DFT results

Calculations on Ca2Cu5Co4AuGe4O24 (Fddd) with r²SCAN yield an E_form of -1.4 eV/atom.
Calculations on MgMn2Rh2P4 (P21/m) with r²SCAN (remark: the magnetic order is undecided) yield a saturation magnetisation μ_0M_s of 0.32 T, an abs((N_↑ − N_↓)/(N_↑ + N_↓)) at E_F of 19 % and an E(lowest non-FM order) − E(FM) of -51 meV per magnetic atom.
Calculations on the (1 1 0) surface plane of La2Th3 (Immm) with r²SCAN+rVV10 yield a surface energy γ of 1.1 J/m².
Calculations on WTc2O7 (I-4m2) with SCAN yield a computed bandgap energy of 0.0 eV.
Calculations on Zr2WRe3 (P63/mmc) with r²SCAN yield a shear modulus μ of 68 GPa and a Young's modulus E of 187 GPa.
With r²SCAN, we obtain for the (02-21) surface plane of Co2Ga3 (P-3m1) a surface energy γ of 1.5 J/m².
Calculations on GdBi3O6 (Cm) with r²SCAN+rVV10 yield an E_form of -2.0 eV/atom.
With r²SCAN, we obtain for Pt2GaB2 (C2/m) a theoretical density of 13.19 g cm⁻³, an energy relative to the most stable decomposition products of 91 meV atom⁻¹, a cohesive energy E_c of 5.60 eV/atom and a Fermi-level density of states of 0.24 per eV per atom.